Computed values

compound	space group	theory	remark	E$_{form}$ [eV per atom]
niobium cobalt germanide NbCoGe	No. 216	r2SCAN	-	-0.52
AgAuB2O4	C2	BLYP+D3(BJ)	doubtful: it relaxed to a cell whose proportions differ from the given one's by over 8%	-1.51
ordered Hf$_3$Te$_{0.75}$S$_{0.25}$	No. 1	optPBE-vdW	-	-0.38
Ba$_4$CaZn intermetallic	No. 123	PET-OMat-S (machine-learned potential)	-	-0.05
Sc3RhNi2Sn3	P-62m	r2SCAN+rVV10	-	-0.77
zirconium scandium silicide ZrSc$_7$Si	No. 42	optB88-vdW	doubtful: it includes the strain energy of another functional's geometry	-0.12
Mo$_2$SSe$_2$Te	No. 12	rVV10	-	-0.56
ordered Mg$_{0.5}$Zn$_{0.5}$Te	No. 33	PBEsol	-	-0.60
K2CdPbO4	P2/m	MACE-MPA-0 (machine-learned potential)	-	-1.36
ordered W$_{0.8}$Mo$_{0.2}$C	No. 187	rSCAN	-	-0.25
ordered PdGe$_{0.5}$Si$_{0.5}$	No. 4	PBEsol	-	-0.43
vanadium aluminum boride V$_4$AlB$_5$	No. 38	LDA	doubtful: it includes the strain energy of another functional's geometry	-0.63